In6Al2O in Fm-3m, no. 225, keeping the Sc6Al2O lattice | GGA-PBEsol | computed band gap 0.00 eV
Cu2HgSnSe2STe in Cm | HISS (remark: doubtful) | computed band gap 0.93 eV
RhNi3Al4 in Im-3m, no. 229 | GGA-PBEsol | computed band gap 0.00 eV
In4NP2As in Pmm2, no. 25 | HSE | computed band gap 0.00 eV
CrB3 in R-3m | PBEsol+DMFT | computed band gap 0.00 eV
MgHfN2 in R-3m, at 7.5 GPa | SCAN0 | computed band gap 3.18 eV
RhCoP in F-43m | HSE | computed band gap 0.00 eV
La2Ni2I in P-6m2, no. 187 | r²SCAN | computed band gap 0.00 eV
V3Cr in Immm, no. 71 | HISS (remark: doubtful: it relaxed to a cell whose proportions differ from the given one's by over 8%) | computed band gap 0.00 eV
Y2S3 in P-3m1 | evGW@r²SCAN | computed band gap 3.28 eV; vs lab value: Y2S3 (monoclinic, P21/m): band gap 2.58 eV
TaV2Ge6 in C222, no. 21 | DFT-LDA | computed band gap 0.00 eV
PbSnSeTe in Amm2, no. 38, +1% (010) biaxial strain | HSE12s | computed band gap 0.24 eV
Y2AsN in P4/mmm, no. 123 | HSE12 | computed band gap 0.00 eV
TaAlCo4 in F-43m, no. 216, keeping the TaNiCo4 lattice | TM | computed band gap 0.00 eV
Si4GeSn3 in P2, +1.2% uniaxial strain along [001] | DFT-LDA | computed band gap 0.00 eV
Sc4Zn3Mg in R-3m, no. 166, keeping the Sc4Zn3Al lattice | HSE | computed band gap 0.00 eV